Calculated properties

* Nb2CN (#123): AM05 (remark: doubtful: it includes the strain energy of another functional's geometry) energy of mixing ΔE_mix (reference states: NbC and NbN, both in space group Fm-3m) -7.187 meV per atom